Calculated properties

The (10-12) surface plane of LaNbNi2Si2 (P-6m2, #187) (ISPIN = 1) was studied in r2SCAN, where its surface formation energy equals 1.75 J/m².